DFT results

At the r2SCAN level, Ba₂FeAl₂O₆ in C2/m, no. 12 shows a largest spin moment on one atom of 3.660 μB.
At the r2SCAN level, Ca₆Y₂Cr₄O₁₅ in C2, no. 5 shows a largest spin moment on one atom of 2.850 μB.
At the PBE level, Hf₂NbTiO₈ in P-42m, no. 111 ([001] axis strained uniaxially by +1.6%) shows a largest spin moment on one atom of 0.740 μB, an energy relative to the unstrained cell of 3.023 meV/atom and a uniaxial stress, positive in tension of 5.937 GPa.
At the LDA (VWN)+U level, AuCrO2 in C2/m shows a largest spin moment on one atom of 2.636 μB.
According to PBE+U, La₃Ga₅MnO₁₄ in P321, no. 150 has a largest spin moment on one atom of 3.140 μB.
According to PBE, CaCrCl5 in C2/c (spins alternating (001) planes) has a largest spin moment on one atom of 3.043 μB.
At the r2SCAN level, KFeMo₂O₈ in P-3m1, no. 164 shows a largest spin moment on one atom of 4.180 μB.
At the r2SCAN level, Na3FeTi7O17 in Cm shows a largest spin moment on one atom of 4.120 μB.
According to HSE06, BiVS2Se2 in P3m1 has a largest spin moment on one atom of 1.266 μB.
At the r2SCAN level, Cu₃CrF₇ in C2/c, no. 15 shows a largest spin moment on one atom of 2.860 μB.
At the PBEsol level, LaTiAl₂O₆ in I-42m, no. 121 (at 1.5 GPa) shows a largest spin moment on one atom of 1.034 μB.
At the RPBE level, TiBiAl₂O₆ in R3, no. 146 (shear strain of +4.5% between the [11-20] and [1-100] directions) shows a largest spin moment on one atom of 0.755 μB.